Simulation summary

formula  space group  case  functional  remark  result
YScN2  C2/m  -  LAK  -  calculated electronic band gap 0.68 eV
wurtzite BeO  P63mc, no. 186  -2.4% [1-100] uniaxial strain  r2SCAN  -  orientationally averaged effective hole mass (harmonic average) 1.111 m_0; strain energy per atom 5.466 meV per atom; uniaxial stress (tension positive) -10.18 GPa
USn3  P4/mmm, no. 123  +3% isotropic strain within the (110) plane  HSE06  doubtful: the result may have an error that comes from the set-up or the analysis  maximum spin magnetic moment on a single atom 2.548 μ_B
YPd2Zn  Pmma, no. 51  -  LAK  doubtful: it includes the strain energy of another functional's geometry  enthalpy of formation -0.60 eV atom⁻¹
Ti2Sn2S5Se3  P3m1, no. 156  -  rev-vdW-DF2  doubtful: the gap is so narrow that the bands may be crossed or inverted  calculated electronic band gap 0.04 eV
Co4Rh  I4/m  -  PBEsol  -  enthalpy of formation 0.06 eV atom⁻¹
Pt4Cd3Al  I4/mmm, no. 139  lattice fixed to that of Pt4Zn3Al  HSE06  -  C33 412.9 GPa; C44 138.9 GPa; Poisson's ratio νH in the Hill approximation 0.354; longitudinal sound velocity vl (polycrystalline) 5.262 km/s; vt (polycrystal) 2.500 km/s; elastic-constant Debye temperature TD 345.3 K
ZrTe  P-6m2, no. 187  +1.2% [11-20] uniaxial strain  LAK  -  DOS near EF (about ±0.2 eV) 0.138 states/eV per atom
WCo3  P-6m2  -  PBEsol+SOC  -  DOS near EF (about ±0.2 eV) 1.124 states/eV per atom; maximum spin magnetic moment on a single atom 1.633 μ_B; max. abs. orbital moment on a single atom 0.090 μ_B
ZrSnMoO6  Cm, no. 8  -  r2SCAN  -  DOS near EF (about ±0.2 eV) 0.141 states/eV per atom; spin polarisation near the Fermi level 99.86 %; maximum spin magnetic moment on a single atom 1.742 μ_B
TaMn2Ga  P4/mmm, no. 123  -  r2SCAN+SOC  -  net spin moment 0.85 μB/atom
ZrTiNi2Ge4  P4mm, no. 99  -  PBEsol  -  enthalpy of formation -0.59 eV atom⁻¹